an isolated pair of neutral Fe and Pt atoms, lowest electronic state found, head-on collision, by centre-of-mass energy
functional: scalar-relativistic MP2
remark: not checked against measurements; lacks spin-orbit coupling, which matters here; far from CCSD(T), as second order isn't enough
apsis of the collision at 30 eV: 1.307 Å

an isolated pair of neutral N and Cl atoms, lowest electronic state found, head-on collision, by centre-of-mass energy
functional: scalar-relativistic MP2
remark: not checked against measurements
apsis of the collision at 1000 eV: 0.3229 Å
apsis of the collision at 3000 eV: 0.1929 Å

Mg–Te pair (neutral atoms, isolated), lowest electronic state found, head-on collision, vs. center-of-mass energy
functional: scalar-relativistic r²SCAN
remark: not checked against measurements
apsis of the collision at 1000 eV: 0.531 Å

an isolated pair of neutral O and Ag atoms, lowest electronic state found, head-on collision, by centre-of-mass energy
functional: scalar-relativistic LDA
remark: not checked against measurements
apsis of the collision at 1000 eV: 0.4543 Å
apsis of the collision at 3000 eV: 0.2947 Å

Cs–La pair (neutral atoms, isolated), lowest electronic state found, head-on collision, vs. center-of-mass energy
functional: scalar-relativistic ωB97M-V
remark: not checked against measurements
apsis of the collision at 1 eV: 2.587 Å
apsis of the collision at 3 eV: 2.366 Å
apsis of the collision at 10 eV: 2.058 Å
apsis of the collision at 30 eV: 1.736 Å
apsis of the collision at 100 eV: 1.371 Å
apsis of the collision at 300 eV: 1.040 Å

an isolated pair of neutral As and Hg atoms, lowest electronic state found, head-on collision, by centre-of-mass energy
functional: scalar-relativistic ωB97M-V
remark: not checked against measurements
apsis of the collision at 1000 eV: 0.690 Å
apsis of the collision at 3000 eV: 0.508 Å

an isolated pair of neutral He and Ne atoms, lowest electronic state found, head-on collision, by centre-of-mass energy
functional: scalar-relativistic CCSD(T)
remark: the same calculation in r2SCAN missed its lab check on noble gases' repulsion below 80 eV
apsis of the collision at 1000 eV: 0.139 Å
apsis of the collision at 3000 eV: 0.0653 Å

Zn–Hf pair (neutral atoms, isolated), lowest electronic state found, head-on collision, vs. center-of-mass energy
functional: scalar-relativistic LDA
remark: not checked against measurements; lacks spin-orbit coupling, which matters here
apsis of the collision at 1 eV: 2.034 Å
apsis of the collision at 3 eV: 1.875 Å
apsis of the collision at 10 eV: 1.623 Å
apsis of the collision at 30 eV: 1.361 Å
apsis of the collision at 100 eV: 1.092 Å